With PBE0-D3(BJ) on r2SCAN+rVV10 geometries, we obtain for the reaction Si-C + H2O → Si-OH + H-C of one molecule with one Si-C bond in amorphous organosilica (SiCOH) with a quarter of its siloxane linkages replaced by Si-CH2-Si (represented by Si32C16O48H32) (mean over 3 typical bonds) (remark: barely checked against measurements; the glass is a bond-switching model; probably about 0.2 eV too low, to judge by coupled cluster on molecules) a transition-state energy relative to the gas-phase molecule and pristine glass of 2.01 eV and an ETS − E(lowest state of the molecule beside the bond) of 2.43 eV.